{"compound": "(11-20)-oriented Al3CuCo surface", "space_group": "R3m, No. 160", "system": "6.8 Å thin film", "method": "DFT-HSE06", "computed band gap [eV]": 0.0}